{"formula": "TiSb₃P", "sg": "Pm", "case": "+3% axial strain along [010] at fixed cross-section", "xc": "r2SCAN", "theoretical energy band gap [eV]": 0.00}
{"formula": "YLuAl₂O₆", "sg": "P4/mmm", "xc": "r2SCAN", "hole effective mass m_h* harmonically averaged over directions [m₀]": 0.750}